Relaxed structures from a DFT study of randomly placed interstitial F atoms in CuAl2 (I4/mcm); 6.2 per 100 lattice sites

They can include metastable forms, forms that only their symmetry keeps from distorting, and reference structures, such as a clean host or a free molecule. Many lattices were held, and may come from another functional. Learned potentials proposed many of the starting structures, and made any amorphous part.

A periodic cell (140 Al, 70 Cu and 13 F atoms), relaxed in PBEsol with the lattice free:
223
Lattice="-12.0794 -6.0155 4.959 -6.0557 12.0658 -4.9559 -3.028 -9.0987 -12.5078" pbc="T T T"
Cu -9.062 2.969 -16.191
Al -8.156 -0.962 -14.984
Al -10.075 0.948 -14.912
Cu -9.086 -3.026 -13.71
Cu -12.099 -0.048 -13.705
Cu -9.056 2.965 -13.706
Al -14.123 -5.069 -12.555
Al -17.167 -4.077 -12.566
Al -4.286 -7.365 -12.496
F -9.069 -6.072 -12.504
Al -11.156 -3.989 -12.473
Al -19.109 -2.148 -12.496
Al -13.049 -2.113 -12.476
Al -16.419 -1.354 -12.476
Al -10.064 -1.01 -12.46
Al -8.126 0.905 -12.509
Al -13.848 1.22 -12.453
Al -11.109 2.024 -12.478
Al -10.02 5.006 -12.457
Al -7.793 -4.772 -12.446
Al -5.078 -3.993 -12.378
Al -7.063 -2.027 -12.421
F -15.133 -0.061 -12.445
Cu -18.145 -6.085 -11.304
Cu -6.089 -0.019 -11.258
Cu -9.078 2.97 -11.264
Cu -9.046 -9.104 -11.239
Cu -6.049 -6.113 -11.198
Cu -12.083 -6.016 -11.232
Cu -15.09 -3.053 -11.234
Cu -9.121 -3.052 -11.207
Cu -12.104 -0.064 -11.216
Al -10.052 -11.131 -10.111
Al -13.096 -10.131 -10.145
Al -13.809 -7.356 -10.055
Al -5.073 -2.069 -10.07
Al -10.06 0.934 -10.054
Al -7.046 2.007 -10.095
Al -11.135 3.944 -10.07
Al -8.108 5.038 -10.067
Al -7.05 -10.106 -9.983
Al -11.044 -8.084 -9.99
Al -16.912 -7.854 -10.043
F -15.115 -6.083 -10.017
Al -16.386 -4.781 -10.016
Al -7.061 -4.057 -9.979
Al -19.136 -4.003 -10.021
Al -13.036 -3.985 -9.994
Al -11.122 -2.066 -9.97
Al -8.121 -0.997 -10.037
Al -13.115 1.979 -9.976
Al -5.049 -8.104 -9.872
Al -8.067 -7.08 -9.868
Al -10.065 -5.078 -9.901
Al -4.032 -5.094 -9.931
Al -17.17 -2.038 -9.922
Al -20.179 -1.011 -9.904
Al -14.125 -1.025 -9.904
Al -16.135 0.976 -9.842
Cu -12.083 -12.11 -8.799
Cu -15.137 -9.106 -8.79
Cu -18.16 -6.058 -8.789
Cu -6.054 -0.012 -8.782
Cu -9.084 2.987 -8.805
Cu -6.022 6.044 -8.781
Cu -9.077 -9.088 -8.728
Cu -6.063 -6.064 -8.694
Cu -12.1 -6.032 -8.724
Cu -15.097 -3.053 -8.74
Cu -9.089 -3.042 -8.734
Cu -18.15 -0.036 -8.693
Cu -12.103 -0.031 -8.738
Cu -15.115 3.001 -8.688
Al -7.365 4.328 -7.573
Al -10.062 5.097 -7.614
Al -8.066 7.065 -7.555
F -15.117 -12.104 -7.55
Al -13.85 -10.847 -7.525
Al -10.833 -10.338 -7.505
F -12.12 -9.068 -7.516
Al -7.006 -8.096 -7.458
Al -13.403 -7.765 -7.474
Al -10.019 -7.004 -7.481
Al -8.132 -5.112 -7.469
Al -17.164 -4.005 -7.496
Al -11.116 -4.019 -7.469
F -6.064 -3.049 -7.472
Al -19.08 -2.094 -7.491
Al -13.037 -2.092 -7.496
Al -7.349 -1.768 -7.52
Al -4.28 -1.285 -7.487
Al -16.077 -0.986 -7.514
Al -10.079 -1.013 -7.489
Al -14.183 0.923 -7.467
Al -8.125 0.953 -7.507
Al -10.847 1.739 -7.539
Al -4.824 1.788 -7.524
Al -17.165 2.041 -7.45
F -12.099 3.015 -7.458
F -6.086 3.053 -7.519
Al -13.378 4.278 -7.458
Al -16.152 -7.049 -7.446
Al -14.146 -5.05 -7.417
Al -2.03 -5.12 -7.45
Al -4.776 -4.329 -7.446
Cu -15.094 -3.006 -6.281
Cu -18.125 -0.007 -6.257
Cu -12.126 -0.026 -6.259
Cu -6.042 -0.011 -6.257
Cu -9.104 3.032 -6.272
Cu -6.036 6.055 -6.285
Cu -12.101 -12.105 -6.237
Cu -15.103 -9.109 -6.232
Cu -9.103 -9.076 -6.22
Cu -12.054 -6.063 -6.224
Cu -6.062 -6.057 -6.222
Cu -9.071 -3.065 -6.24
Cu -3.012 -3.034 -6.209
Cu -15.125 2.996 -6.21
Cu -12.085 6.011 -6.227
Cu -9.064 9.05 -6.236
Al -16.102 -5.055 -5.143
Al -13.034 -3.987 -5.07
Al -11.11 -2.059 -5.062
Al -17.134 -2.032 -5.116
Al -14.092 -7.06 -5.003
Al -8.1 -7.038 -5.043
Al -10.023 -5.085 -5.003
Al -14.142 -0.971 -5.027
Al -8.077 -1.009 -5.022
Al -16.074 0.966 -5.016
Al -10.075 0.997 -5.043
Al -7.045 1.988 -5.019
Al -19.091 2.062 -5.022
Al -17.16 3.986 -4.993
Al -5.021 4.015 -5.017
Al -7.773 4.753 -4.983
F -9.063 6.011 -5.015
Al -10.324 7.284 -4.989
Al -6.958 8.077 -5.007
Al -7.748 10.749 -4.967
Al -13.092 -10.08 -4.893
Al -11.103 -8.09 -4.901
Al -3.993 -5.077 -4.945
Al -7.036 -4.015 -4.923
Al -5.06 -2.043 -4.894
Al -2.038 -0.972 -4.921
Al -4.019 0.984 -4.933
Al -13.107 2.008 -4.931
Al -11.161 3.961 -4.883
Al -14.129 5.053 -4.93
Cu -12.061 -6.035 -3.755
Cu -6.059 -6.049 -3.769
Cu -15.108 -3.002 -3.821
Cu -9.069 -3.029 -3.765
Cu -3.003 -3.022 -3.757
Cu -12.085 -0.004 -3.79
Cu -6.063 -0.026 -3.755
Cu -15.134 3.028 -3.752
Cu -3 3.037 -3.794
Cu -15.099 -9.058 -3.739
Cu -9.107 3.029 -3.747
Cu -12.093 6.035 -3.726
Cu -6.051 6.097 -3.741
Cu -9.051 9.041 -3.712
Al -13.065 -2.027 -2.56
Al -0.962 -2.042 -2.557
Al -3.99 -0.976 -2.566
Al -16.048 -0.919 -2.58
Al -1.992 1.009 -2.609
Al -5.012 1.991 -2.588
Al -17.182 2.08 -2.558
Al -13.014 -8.12 -2.49
Al -10.049 -6.988 -2.502
F -15.075 -6.033 -2.544
Al -8.102 -5.044 -2.5
Al -13.795 -4.743 -2.539
Al -11.082 -4.006 -2.513
Al -5.065 -4.001 -2.548
Al -6.984 -2.086 -2.5
Al -10.312 -1.255 -2.535
F -9.046 0.016 -2.508
Al -14.146 0.978 -2.534
Al -7.782 1.299 -2.533
Al -11.153 2.087 -2.518
Al -13.071 4.007 -2.505
Al -7.097 4.084 -2.482
Al -4.344 4.739 -2.521
Al -16.062 5.096 -2.518
F -3.065 5.998 -2.478
Al -14.125 7.024 -2.537
Al -11.085 8.07 -2.498
Al -10.056 5.07 -2.413
Al -8.074 7.048 -2.394
Cu -12.072 -6.045 -1.264
Cu -15.109 -3.001 -1.322
Cu -9.058 -3.019 -1.275
Cu -12.083 0.006 -1.318
Cu -6.034 -0.025 -1.252
Cu -15.134 3.045 -1.309
Cu -2.999 3.017 -1.251
Cu -9.079 3.034 -1.234
Cu -12.09 6.056 -1.242
Al -14.133 -0.955 -0.161
Al -13.103 2.034 -0.156
Al -16.107 1.018 -0.123
Al -10.001 -5.088 -0.045
Al -13.039 -3.974 -0.019
Al -7.035 -3.986 -0.049
Al -5.105 -2.052 -0.003
Al -11.115 -2.043 -0.012
Al -8.105 -0.998 0.04
F -2.98 -0.024 0.006
Al -10.097 0.991 -0.022
Al -4.281 1.239 0.012
Al -7.346 1.748 0.042
Al -17.105 4 -0.017
Cu -12.043 -6.039 1.193
Cu -9.054 -3.042 1.193
Cu -12.128 0.013 1.174
Al -13.029 -2.06 2.347
Al -11.051 -4.023 2.39
Cu -12.045 -6.02 3.684

A periodic cell (140 Al, 70 Cu and 13 F atoms), relaxed in PBEsol with the lattice free:
223
Lattice="-3.0034 -3.0293 -12.5424 -2.9781 -15.0875 2.4881 -15.0396 3.0509 2.5089" pbc="T T T"
Cu -6.043 -5.992 -11.31
Cu -8.997 -2.996 -11.295
Cu -3.016 -2.977 -11.309
Al -9.943 -11.091 -10.054
Al -11.065 -8.107 -10.06
Al -7.76 -7.302 -10.06
F -9.021 -6.029 -10.054
Al -4.031 -4.989 -10.07
Al -10.279 -4.745 -10.061
Al -13.004 -3.975 -10.073
Al -6.965 -3.941 -10.059
Al -6.952 -16.035 -10.046
Al -7.997 -13.05 -10.036
Al -6.941 -10.058 -10.023
Al -5 -8.064 -10.024
Al -11.069 -2.006 -9.991
Al -16.781 -1.706 -10.028
Al -14.028 -0.942 -10.034
Cu -8.978 -15.087 -8.788
Cu -11.997 -12.099 -8.792
Cu -6.007 -12.096 -8.766
Cu -15.007 -9.093 -8.775
Cu -9.008 -9.075 -8.809
Cu -18.048 -6.023 -8.763
Cu -11.984 -6.046 -8.798
Cu -6.034 -5.995 -8.804
Cu -15.008 -2.985 -8.792
Cu -9.019 -3.014 -8.778
Cu -3.025 -2.979 -8.832
Al -8.02 -17.094 -7.565
Al -13.999 -11.096 -7.576
Al -8.026 -11.099 -7.562
Al -10.996 -10.083 -7.612
Al -5.039 -10.083 -7.573
Al -12.944 -8.113 -7.616
F -15.032 -6.035 -7.551
Al -13.751 -4.767 -7.555
Al -5.078 -3.946 -7.617
Al -12.948 -2.024 -7.554
Al -7.009 -1.993 -7.592
Al -16.022 -0.949 -7.558
Al -11.004 -16.074 -7.49
Al -18.958 -14.062 -7.521
Al -12.973 -14.093 -7.465
Al -6.959 -14.112 -7.532
Al -15.95 -13.02 -7.518
Al -9.95 -13.043 -7.517
Al -20.052 -11.072 -7.464
Al -17.052 -10.055 -7.462
Al -19.033 -8.076 -7.452
Al -7.063 -8.025 -7.54
Al -16.295 -7.325 -7.469
Al -4.297 -7.319 -7.538
Al -10 -7.067 -7.522
F -3.03 -6.028 -7.527
Al -8.033 -5.014 -7.499
Al -17.067 -3.978 -7.527
Al -11 -3.99 -7.489
Al -9.984 -0.971 -7.543
Cu -15.013 -15.071 -6.286
Cu -8.985 -15.062 -6.301
Cu -18.01 -12.061 -6.269
Cu -11.971 -12.074 -6.295
Cu -5.983 -12.093 -6.279
Cu -14.986 -9.064 -6.275
Cu -9.003 -9.082 -6.277
Cu -12.018 -6.052 -6.288
Cu -6.017 -6.007 -6.268
Cu -15.032 -2.997 -6.309
Cu -9.016 -2.967 -6.276
Cu -3.034 -2.99 -6.317
Cu -12.02 0.01 -6.328
Cu -18.033 -6.013 -6.249
Al -6.979 -16.056 -5.103
Al -17.073 -14.116 -5.056
Al -14.053 -13.053 -5.053
Al -20.078 -12.989 -5.069
F -11.998 -9.06 -5.051
Al -12.993 -4.001 -5.054
Al -11.063 -2.02 -5.055
Al -16.796 -1.697 -5.089
Al -14.024 -0.951 -5.142
Al -16.042 1.078 -5.115
Al -11.031 -14.117 -5.048
Al -5.028 -14.122 -5.046
Al -8.017 -13.084 -5.027
Al -9.947 -11.156 -5.027
Al -3.95 -11.173 -5.009
Al -15.997 -11.1 -5.022
Al -13.258 -10.335 -5.04
Al -7.244 -10.343 -5.016
Al -18.992 -9.992 -5.022
F -5.998 -9.047 -5.014
Al -17.034 -8.042 -4.985
Al -10.735 -7.793 -5.002
Al -14.052 -6.996 -5.009
Al -8.043 -7 -4.994
Al -15.994 -5.049 -4.998
Al -9.999 -5.028 -5.037
Al -7.265 -4.262 -4.992
F -6.01 -2.984 -5.045
Al -4.751 -1.702 -5.048
Al -8.097 -0.91 -5.044
Al -4.748 -7.757 -4.945
Al -4.007 -5.033 -4.944
Cu -9.017 -15.06 -3.807
Cu -11.973 -12.082 -3.8
Cu -5.972 -12.078 -3.764
Cu -18.044 -12.034 -3.823
Cu -14.995 -9.04 -3.767
Cu -11.997 -6.062 -3.767
Cu -15.036 -2.981 -3.811
Cu -9.005 -2.98 -3.787
Cu -3.037 -2.979 -3.759
Cu -12.027 0.04 -3.846
Cu -8.98 -9.062 -3.736
Cu -3.027 -9.088 -3.713
Cu -18.051 -6.024 -3.731
Cu -6.03 -6.019 -3.7
Al -16.005 -13.037 -2.67
Al -5.033 -15.986 -2.562
Al -12.983 -14.081 -2.609
Al -17.037 -10.053 -2.578
Al -13.75 -4.752 -2.596
Al -10.991 -4.007 -2.604
Al -12.944 -2.011 -2.646
Al -9.971 -0.981 -2.599
Al -13.802 1.289 -2.567
Al -6.95 -14.069 -2.544
Al -9.944 -13.016 -2.548
Al -3.965 -13.003 -2.533
Al -13.987 -11.058 -2.543
Al -7.995 -11.076 -2.463
Al -10.983 -10.06 -2.478
Al -12.913 -8.123 -2.496
Al -16.265 -7.285 -2.493
Al -9.946 -7.023 -2.468
Al -8.051 -5.044 -2.468
Al -2.047 -4.989 -2.505
Al -17.083 -3.962 -2.519
Al -7.002 -1.999 -2.456
Al -1.054 -1.939 -2.519
Al -16.345 -1.242 -2.507
Al -4.001 -0.96 -2.496
F -15.066 0.026 -2.533
Al -5.023 -10.055 -2.408
Al -6.986 -8.062 -2.419
Al -4.033 -7 -2.419
Al -5.048 -3.995 -2.426
F -15.006 -6.018 -2.279
Cu -9.013 -15.072 -1.306
Cu -11.987 -12.064 -1.293
Cu -5.968 -12.089 -1.252
Cu -18.033 -12.031 -1.317
Cu -14.99 -9.065 -1.251
Cu -11.955 -6.036 -1.266
Cu -15.017 -2.968 -1.284
Cu -9.037 -3.012 -1.293
Cu -3.014 -2.985 -1.255
Cu -12.038 0.003 -1.313
Cu -6.003 0.046 -1.286
Cu -8.988 -9.04 -1.233
Cu -3.021 -9.05 -1.196
Cu -6.026 -6.051 -1.213
Al -10.988 -14.104 -0.08
Al -8.006 -13.051 -0.103
Al -9.973 -11.074 -0.062
Al -6.999 -4.003 -0.084
Al -5.046 -1.988 -0.087
Al -8.029 -0.978 -0.058
Al -5.04 -14.117 -0.011
Al -13.711 -13.329 -0.043
F -15.021 -12.059 -0.016
Al -3.971 -11.13 0.032
Al -16.293 -10.748 -0.01
Al -6.972 -10.057 -0.034
Al -12.922 -10.047 -0.007
Al -10.979 -8.089 0.01
Al -5.07 -8.102 0.045
Al -17.054 -8.01 0.042
Al -13.7 -7.358 0.022
Al -8.04 -7.017 0.028
Al -9.926 -5.082 -0.025
Al -4.023 -5.045 -0.033
Al -16.375 -4.672 0.033
Al -13.306 -4.315 -0.027
Al -1.281 -4.272 0.017
F -12.058 -3.02 0
Al -10.785 -1.747 -0.046
Al -14.05 -0.947 -0.026
Al -2.079 -0.919 -0.006
Al -10.029 1.031 0.035
Al -13.099 1.989 0.018
Al -2.12 -6.985 0.107
Cu -5.991 -12.088 1.246
Cu -18.05 -12.009 1.226
Cu -12.003 -12.039 1.244
Cu -9 -3.027 1.213
Cu -12.022 0.023 1.242
Cu -14.991 -9.067 1.297
Cu -9.003 -9.059 1.252
Cu -2.997 -9.058 1.286
Cu -11.964 -6.058 1.255
Cu -6.017 -6.04 1.251
Cu -15.039 -2.96 1.257
F -15.001 -5.993 2.326
Al -6.94 -14.107 2.498
Al -10.271 -13.326 2.492
F -8.991 -12.068 2.492
Al -7.723 -10.799 2.497
Al -11.042 -10.013 2.507
Al -9.963 -7.036 2.513
Al -13.721 -4.729 2.524
Al -10.952 -4.038 2.493
Al -12.975 -1.981 2.504
F -15.026 0.032 2.479
Al -14.033 -11.085 2.597
Al -17.049 -10.031 2.55
Al -12.924 -8.122 2.584
Al -16.251 -7.263 2.56
Cu -18.052 -12 3.758
Cu -11.982 -12.036 3.778
Cu -15 -9.023 3.8

A periodic cell (140 Al, 70 Cu and 13 F atoms), relaxed in PBEsol with the lattice free:
223
Lattice="12.1036 -6.0487 0.0086 -3.0032 -9.0461 12.4751 -3.0086 -9.0205 -12.4581" pbc="T T T"
Cu -3.009 -9.048 -11.209
Al 7.048 -14.097 -10.039
Al 4.037 -12.994 -9.976
Al 2.07 -11.043 -9.893
Al -0.983 -10.026 -9.892
Cu 3.031 -15.089 -8.745
Cu -0.007 -12.068 -8.711
Cu 6.077 -12.047 -8.743
Cu -3.009 -9.039 -8.746
Cu 3.047 -9.035 -8.679
Al 7.047 -16.086 -7.571
Al 5.053 -14.1 -7.615
Al 7.819 -13.331 -7.532
Al 2.046 -13.044 -7.489
Al -2.055 -11.094 -7.495
Al 4.017 -11.097 -7.51
Al 0.979 -10 -7.532
Al 7.004 -10.007 -7.464
Al -0.938 -8.092 -7.502
Al -0.982 -14.083 -7.383
F 9.096 -12.06 -7.405
Cu 6.083 -18.079 -6.277
Cu 3.069 -15.056 -6.257
Cu 0.006 -12.052 -6.254
Cu -3.011 -9.046 -6.261
Cu 6.066 -12.038 -6.234
Cu 3.064 -9.056 -6.223
Cu 0.015 -6.026 -6.223
Al 0.945 -14.146 -5.082
Al 1.766 -10.792 -5.061
Al -1.008 -10.008 -5.073
Al 5.163 -9.945 -5.051
Al 7.327 -19.837 -4.995
Al 2.082 -17.111 -4.993
Al 8.169 -17.116 -4.992
Al 4.853 -16.319 -5.025
Al -0.971 -16.031 -5.005
F 6.127 -15.03 -4.996
Al 4.289 -13.255 -5.025
Al -2.027 -13.001 -4.988
Al 1.002 -8.026 -5.042
Al 4.014 -7.018 -4.967
Al 7.423 -13.755 -4.918
Al 8.07 -11.019 -4.892
Al 7.082 -8.046 -4.9
Al -1.945 -7.075 -4.944
Al -1.305 -4.327 -4.898
F 3.029 -12.029 -4.659
Cu -3.017 -15.06 -3.755
Cu 3.067 -15.066 -3.766
Cu -0.03 -12.05 -3.763
Cu 6.097 -18.07 -3.738
Cu 6.084 -12.045 -3.689
Cu -2.992 -9.075 -3.698
Cu 3.052 -9.004 -3.742
Cu 0.05 -6.034 -3.677
Cu 9.087 -9.046 -3.633
Al -2.022 -17.104 -2.589
Al 1.001 -16.109 -2.58
Al 5.071 -20.091 -2.462
Al 2.037 -19.075 -2.504
Al 4.063 -17.091 -2.531
Al -5.042 -16.056 -2.469
Al -1.01 -14.119 -2.532
Al 1.665 -13.423 -2.522
Al -4.011 -13.033 -2.462
Al -2.083 -11.133 -2.472
Al 4.435 -10.676 -2.465
Al 1.32 -10.331 -2.48
F 0.047 -9.074 -2.509
Al 5.113 -8.017 -2.486
Al 2.108 -6.957 -2.458
Al 7.063 -16.048 -2.401
Al 5.088 -14.062 -2.428
Al 8.103 -13.036 -2.38
Al 10.054 -11.077 -2.357
Al 7.089 -9.97 -2.427
Al 11.112 -8.078 -2.373
Al -1.223 -7.809 -2.429
Al 8.127 -6.99 -2.425
Al 4.017 -5.038 -2.416
Al 0.975 -3.993 -2.398
Cu 0.006 -18.081 -1.265
Cu -2.997 -15.071 -1.276
Cu 3.062 -15.077 -1.268
Cu 3.05 -21.096 -1.203
Cu 6.072 -18.079 -1.239
Cu -0.024 -12.047 -1.243
Cu 6.109 -12.018 -1.192
Cu -2.989 -9.053 -1.208
Cu 3.056 -9.015 -1.225
Cu 9.075 -9.04 -1.166
Cu 6.09 -6.056 -1.216
Cu 0.011 -6.033 -1.197
Cu 3.003 -3.004 -1.224
F 3.03 -12.039 -0.306
Al -0.982 -16.011 -0.075
Al 4.041 -7.012 -0.054
Al 5.098 -22.081 0.035
Al 1.001 -20.169 0.017
Al 7.077 -20.112 -0.002
Al 4.29 -19.308 0.018
F -2.995 -18.08 0.016
F 3.017 -18.047 0.024
Al 8.142 -17.143 0.003
Al -4.259 -16.816 0.014
Al 1.732 -16.775 -0.041
Al 5.14 -16.027 -0.003
Al 0.932 -14.085 0.013
Al 7.074 -14.127 0.017
Al 4.29 -13.274 0.038
Al -2.032 -13.037 -0.042
Al 8.147 -11.098 0.048
Al 1.024 -8.012 0.041
Al 10.05 -7.011 0.039
Al 8.121 -5.09 0.025
Al 2.054 -5.049 -0.048
Al -0.967 -3.989 0.043
Al 5.077 -4.033 -0.034
Al 0.946 -2.088 0.028
Al -1.724 -19.347 0.057
Al 1.782 -10.79 0.104
Al -0.98 -10.006 0.091
Al 5.141 -9.948 0.119
Al 7.056 -8.068 0.051
Al -2.019 -6.998 0.086
Cu 6.082 -18.076 1.235
Cu -2.99 -15.074 1.239
Cu -3.002 -9.044 1.249
Cu 6.069 -6.043 1.247
Cu 3.044 -21.091 1.261
Cu 0.029 -18.09 1.286
Cu 3.046 -15.047 1.254
Cu 0.016 -12.064 1.275
Cu 6.076 -12.034 1.254
Cu 9.096 -9.053 1.263
Cu 3.077 -9.038 1.29
Cu 0.015 -6.008 1.279
Cu 2.997 -3.028 1.266
Al 7.067 -16.064 2.421
Al -4.017 -13.023 2.427
Al 8.113 -13.042 2.425
Al 5.1 -20.109 2.489
Al 4.113 -17.074 2.527
Al -5.026 -16.053 2.492
F 0.052 -15.103 2.509
Al 5.092 -14.084 2.483
Al -1.23 -13.837 2.482
Al -2.06 -11.083 2.49
Al 4.021 -11.082 2.548
Al 10.059 -11.114 2.479
Al 7.049 -10.019 2.484
Al -0.971 -8.092 2.503
Al 5.125 -8.11 2.499
Al 11.138 -8.094 2.483
Al 1.766 -7.298 2.529
Al 8.112 -7.004 2.472
F 3.037 -6.037 2.516
Al 4.302 -4.77 2.474
Al 0.95 -3.959 2.499
Al 2.097 -19.086 2.581
Al -2.014 -17.129 2.601
Al 1.35 -16.361 2.565
Al 2.094 -13.008 2.569
Al 0.969 -10.029 2.583
Cu 6.088 -18.084 3.746
Cu -2.988 -15.089 3.743
Cu 6.081 -12.054 3.71
Cu 9.091 -9.06 3.689
Cu -2.998 -9.044 3.704
Cu 0.022 -6.007 3.744
Cu 3.073 -15.059 3.792
Cu 0.014 -12.061 3.757
Cu 3.057 -9.023 3.77
Al 8.171 -17.116 4.909
Al 7.383 -13.781 4.942
Al 4.03 -13.01 4.921
Al 2.051 -11.077 4.929
Al 8.118 -11.049 4.896
Al 5.097 -10.026 4.933
Al 7.043 -8.087 4.911
Al -1.99 -6.998 4.898
Al -0.984 -3.989 4.925
Al 7.374 -19.835 4.968
Al 4.836 -16.324 5.046
F 6.108 -15.055 5.033
Al 1.05 -14.067 5.042
Al -1.962 -13.048 4.984
Al -0.966 -10.024 4.96
Al 0.988 -8.07 5.041
Al 2.071 -17.118 5.08
Al -0.934 -16.038 5.081
Al 4.03 -7.025 5.076
Cu 6.065 -12.066 6.221
Cu 3.029 -9.068 6.22
Cu -3.005 -9.048 6.224
Cu -0.018 -6.036 6.218
Cu 6.096 -18.088 6.278
Cu 3.082 -15.062 6.296
Cu 0.029 -12.048 6.251
Al -0.955 -14.152 7.509
Al 7.793 -13.373 7.546
Al 1.765 -13.334 7.538
F -3.049 -12.089 7.487
F 3.045 -12.081 7.518
F 9.065 -12.092 7.465
Al -1.773 -10.824 7.469
Al 4.314 -10.818 7.45
Al 0.982 -9.981 7.472
Al 7.042 -10.025 7.477
Al -0.939 -8.075 7.468
Al 7.02 -16.09 7.615
Al 5.082 -14.143 7.617
Cu 3.019 -9.065 8.688
Cu 3.056 -15.073 8.8
Cu 9.087 -15.111 8.772
Cu -0.002 -12.075 8.756
Cu 6.052 -12.072 8.77
Al 2.006 -11.063 10.002
Al -1.011 -10.062 9.963
Al 7.063 -14.105 10.069
Al 4.029 -13.046 10.093
Cu -3.009 -9.064 11.258
